Simulation summary

Calculations on Pd₆Ag₂S (Fm3̄m, cubic) with r²SCAN yield a Pd 4d projected DOS at the Fermi level (states/eV per Pd atom) of 0.28, an Ag 4d projected DOS at the Fermi level (states/eV per Ag atom) of 0.024 and a S 3p projected DOS at the Fermi level (states/eV per S atom) of 0.40.
Calculations on Nb4GaSiC2 (P-6m2) with r²SCAN yield a Nb 4d projected DOS at the Fermi level (states/eV per Nb atom) of 0.49, a Ga 4s projected DOS at the Fermi level (states/eV per Ga atom) of 0.007, a Ga 4p projected DOS at the Fermi level (states/eV per Ga atom) of 0.10, a Si 3p projected DOS at the Fermi level (states/eV per Si atom) of 0.27 and a C 2p projected DOS at the Fermi level (states/eV per C atom) of 0.061.
Calculations on CrNi₃Rh₁₂ (P4/mmm, tetragonal) with r²SCAN yield a Cr 3d projected DOS at the Fermi level (states/eV per Cr atom) of 0.68, a Ni 3d projected DOS at the Fermi level (states/eV per Ni atom) of 0.73 and a Rh 4d projected DOS at the Fermi level (states/eV per Rh atom) of 0.90.
Calculations on ThB₂C (R3̄m, rhombohedral) with r²SCAN yield a Th 6d projected DOS at the Fermi level (states/eV per Th atom) of 0.21, a Th 5f projected DOS at the Fermi level (states/eV per Th atom) of 0.19, a B 2p projected DOS at the Fermi level (states/eV per B atom) of 0.071 and a C 2p projected DOS at the Fermi level (states/eV per C atom) of 0.084.
With r²SCAN, we obtain for InTa2S6 (P-3m1) an In 5s projected DOS at the Fermi level (states/eV per In atom) of 0.28, an In 5p projected DOS at the Fermi level (states/eV per In atom) of 0.094, a Ta 5d projected DOS at the Fermi level (states/eV per Ta atom) of 0.65 and a S 3p projected DOS at the Fermi level (states/eV per S atom) of 0.10.
With r²SCAN, we obtain for AgIrCl2F4 (C2/m) an Ag 4d projected DOS at the Fermi level (states/eV per Ag atom) of 0.46, an Ir 5d projected DOS at the Fermi level (states/eV per Ir atom) of 1.22, a Cl 3p projected DOS at the Fermi level (states/eV per Cl atom) of 0.42 and a F 2p projected DOS at the Fermi level (states/eV per F atom) of 0.11.
With r²SCAN, we obtain for Co₂PdP (Cmcm, orthorhombic) a Co 3d projected DOS at the Fermi level (states/eV per Co atom) of 0.63, a Pd 4d projected DOS at the Fermi level (states/eV per Pd atom) of 0.19 and a P 3p projected DOS at the Fermi level (states/eV per P atom) of 0.18.
Calculations on Ca₂YPt (Amm2, orthorhombic) with r²SCAN yield a Ca 3d projected DOS at the Fermi level (states/eV per Ca atom) of 0.47, an Y 4d projected DOS at the Fermi level (states/eV per Y atom) of 0.68 and a Pt 5d projected DOS at the Fermi level (states/eV per Pt atom) of 0.096.